Simulation summary

formula; space group; case; functional; remark; theoretical band gap [eV]; measured
Mg2Si; Fm-3m; -; LC-ωPBE; -; 4.3; band gap = 0.77 eV (antifluorite, 0 K, indirect)
Cd₄HgSeTe₄; I-4; +2.4% [110] uniaxial strain; DFT-HSE06; -; 1.1; -
Sc₃Se₂S₂; C2/m; +3% (001) biaxial strain; MS-PBEl; -; 0.0; -
ZrTi2N3; P4/mmm; -; DFT-PBEsol; -; 0.0; -
CaMo₂O₄; I4₁/amd; +2.4% [100] uniaxial strain; r2SCANh; -; 1.9; -
Cd₅STe₄; I-4; -; DFT-HSE06; -; 1.5; -
K₂HfCl₂I₄; C2/m; -; PBE0; -; 3.9; -
HfZrTa₂Ge₂; I4mm; +0.5% [110] uniaxial strain; DFT-HSE06; -; 0.0; -
Cs₃Au₂I; Immm; -1% [001] uniaxial strain; DFT-PBEsol; -; 2.7; -
Be₂Zn₃S₄Se; I-4m2; applied [100]–[001] shear of +1.2%; r2SCAN0; -; 4.8; -
GeSi2; P-3m1; at 1.5 GPa; B3PW91; -; 1.6; -
BaZnTe₂O₇; Ama2; under an applied pressure of 2.5 GPa; DD-r2SCANH; -; 4.5; -
Rb3AuSeS; R3c; on the lattice of K3AuSeS; DFT-PBEsol; -; 2.3; -
cadmium diarsenide; I4₁22; -0.75% [110] uniaxial strain; DFT-r2SCAN; -; 0.6; unstrained CdAs2 (I4122): band gap = 1.0 eV (approximate value, crystalline)
TaPtIn; F-43m; -; DFT-r2SCAN; -; 1.2; -
CaCu₂SiS₄; I-42m; -; QSGW; -; 3.6; -
RbScSe₂; P-3m1; using the KScSe₂ cell parameters; SCAN; -; 1.8; -
Ba2CaZn3O3S3; R3; -4.5% biaxial strain in the (0001) plane, other dimensions held; DFT-HSE06; -; 4.2; -
boron arsenate; F-43m; -; HISS+SOC; -; 7.4; -
KTiF₂Cl₂; P4/mmm; -; PBEsol+U; -; 0.0; -
CrHfAs₂; P-3m1; +2% (0001) biaxial strain; N12; -; 0.0; -
MgHgS2; R3m; -; GLLB-SC; -; 1.8; -
DyTi₂Co₂; Fmmm; -; DFT-r2SCAN; doubtful: the cell isn't fully relaxed; 0.0; -
Mg₂CdO₃; P-3m1; -; HSE12; -; 4.2; -